DFT results

PBEsol (partly with r²SCAN force constants) + T-matrix run on cubic BAs in F-43m, W on B's site, charge -1, W relaxed off the site, like an interstitial beside a vacancy (remark: not checked against measurements; rough, as its electronic state depends on the k-points; sensitive to a small gap between the defect's levels) finished: resonant frequency of phonon–defect scattering = 1.8 THz
PBEsol (partly with r²SCAN force constants) + T-matrix run on 4H-silicon carbide, zinc dopant on a carbon site (Zn_C), 4H, C(h) site, q = -1, S = 1/2 (remark: not checked against measurements; the defect's scattering is probably a little low; a weak resonance can come from the cell's size; leaves out scattering by the defect's spin or reorientation; rough, as its electronic state depends on the k-points; sensitive to a small gap between the defect's levels) finished: resonant frequency of phonon–defect scattering = 3.5 THz
HSE06 (partly with r²SCAN force constants) + T-matrix run on cubic boron nitride, nickel interstitial (Ni_i), defect charge +2, spin magnetic moment 2 μB (remark: not checked against measurements; the defect's scattering is probably a little low; a weak resonance can come from the cell's size; leaves out scattering by the defect's spin or reorientation) finished: resonant frequency of phonon–defect scattering = 7.1 THz
PBEsol (partly with r²SCAN force constants) + T-matrix run on beta-silicon nitride, indium dopant on a silicon site (In_Si), relaxed off-site In, interstitial–vacancy-like configuration, defect charge -3 (remark: not checked against measurements; the defect's scattering is probably a little low; a weak resonance can come from the cell's size; this method makes the pure crystal's conductivity far too high) finished: resonant frequency of phonon–defect scattering = 2.5 THz
PBEsol (partly with r²SCAN force constants) + T-matrix run on alpha-alumina, gallium dopant on an aluminum site (Ga_Al), q = -2, Ga displaced from the lattice site after relaxation (remark: not checked against measurements; the defect's scattering is probably a little low; a weak resonance can come from the cell's size) finished: resonant frequency of phonon–defect scattering = 3.0 THz
PBEsol (partly with r²SCAN force constants) + T-matrix run on aluminum nitride, tin dopant on an aluminum site (Sn_Al), q = +1 (remark: not checked against measurements; the defect's scattering is probably a little low; a weak resonance can come from the cell's size) finished: resonant frequency of phonon–defect scattering = 3.9 THz
HSE06 (partly with r²SCAN force constants) + T-matrix run on indium gallium zinc oxide in R3m, hydrogen dopant on an oxygen site (H_O), ordered configuration, O site with Ga_1Zn_3 coordination, +1 charge state (remark: not checked against measurements; the defect's scattering is probably a little low; a weak resonance can come from the cell's size; the real, disordered material conducts heat much less well) finished: resonant frequency of phonon–defect scattering = 2.3 THz
r²SCAN + T-matrix run on zinc-blende GeSi, lead dopant on a silicon site (Pb_Si), modeled as ordered, uncharged defect (remark: not checked against measurements; the real, disordered material conducts heat much less well) finished: resonant frequency of phonon–defect scattering = 1.7 THz
r²SCAN + T-matrix run on zinc-blende InAs in F-43m, Be on In's site, charge -1 (remark: not checked against measurements; the defect's scattering is probably a little low; a weak resonance can come from the cell's size; the host's gap nearly or wholly closes in this functional) finished: resonant frequency of phonon–defect scattering = 2.6 THz
PBEsol (partly with r²SCAN force constants) + T-matrix run on silicon, substitutional platinum (Pt_Si), defect charge +1, spin magnetic moment 1 μB (remark: not checked against measurements; leaves out scattering by the defect's spin or reorientation; rough, as its electronic state depends on the k-points) finished: resonant frequency of phonon–defect scattering = 1.7 THz
PBEsol (partly with r²SCAN force constants) + T-matrix run on wurtzite beryllium oxide, hydrogen interstitial (H_i), q = +1 (remark: not checked against measurements; the defect's scattering is probably a little low; a weak resonance can come from the cell's size; rough, as an atom is too loosely held to be harmonic) finished: resonant frequency of phonon–defect scattering = 3.4 THz
HSE06 (partly with r²SCAN force constants) + T-matrix run on zinc selenide, beryllium dopant on a zinc site (Be_Zn), uncharged (remark: not checked against measurements; a lower structure may have been missed; this charge state may not be the stable one) finished: resonant frequency of phonon–defect scattering = 3.1 THz
PBEsol (partly with r²SCAN force constants) + T-matrix run on aluminum antimonide, magnesium dopant on an aluminum site (Mg_Al), q = -1 (remark: not checked against measurements; the defect's scattering is probably a little low; a weak resonance can come from the cell's size) finished: resonant frequency of phonon–defect scattering = 1.4 THz
PBEsol (partly with r²SCAN force constants) + T-matrix run on carbon in Fd-3m, iron interstitial (Fe_i), defect charge +1, spin magnetic moment 1 μB (remark: not checked against measurements; leaves out scattering by the defect's spin or reorientation; from a small supercell, whose images affect the defect strongly) finished: resonant frequency of phonon–defect scattering = 7.5 THz
PBEsol (partly with r²SCAN force constants) + T-matrix run on aluminum arsenide, boron dopant on an arsenic site (B_As), q = -2 (remark: not checked against measurements; the defect's scattering is probably a little low; a weak resonance can come from the cell's size) finished: resonant frequency of phonon–defect scattering = 4.1 THz
PBEsol (partly with r²SCAN force constants) + T-matrix run on gallium nitride, sulfur dopant on a nitrogen site (S_N), q = +1 (remark: not checked against measurements; the defect's scattering is probably a little low; a weak resonance can come from the cell's size) finished: resonant frequency of phonon–defect scattering = 3.7 THz